Crystal	Case	Functional	Remark	Filled Kohn-Sham level of H relative to the conduction band minimum (charge -1) [eV]
hydrogen interstitial (H_i) in a-In-Ga-Zn-O with In:Ga:Zn = 1:3:6	13 sites averaged, 2 Zn around the site	HSE06	a learned potential made the glass; probably too shallow; leaves out levels buried in the valence band	-2.17
hydrogen interstitial (H_i) in a-In-Ga-Zn-O with In:Ga:Zn = 2:1:2	averaged over sites	DD-PBE0	a learned potential made the glass; leaves out levels buried in the valence band, so may be too shallow	-2.63
interstitial hydrogen in amorphous indium zinc oxide (In:Zn = 1:1)	4 sites averaged, 2 Zn around the site	HSE06	a learned potential made the glass; probably too shallow; leaves out levels buried in the valence band; some of its traps are shallow in r2SCAN, and may ionise in a larger cell	-1.48
interstitial hydrogen in amorphous In₂O₃	averaged over sites	HSE06	a learned potential made the glass; probably too shallow; leaves out levels buried in the valence band, so may be too shallow	-1.55